Calculations on the band of the rock of CH3 bonded to N (mixed with the antisymmetric deformation of CH3 bonded to N; the highest in wavenumber of 3 such; 3 modes per cell) at the reacting site after the step La-O-H* + Hf(NMe2)4 → La-O-Hf(NMe2)3* + HNMe2 (earlier: LaCp3 binds at O-H and loses Cp as CpH, then H2O replaces the grafted group's Cp with OH, releasing CpH (twice)) on α-cristobalite SiO2(101) with 4.9 single silanols per nm² (1.6 nm² cell) with r2SCAN+rVV10 (remark: such values missed their lab check in r2SCAN+rVV10; other bonds also changed, which the equation doesn't show; the product may have lower forms) yield an intensity-weighted mean harmonic frequency of 1275 cm-1.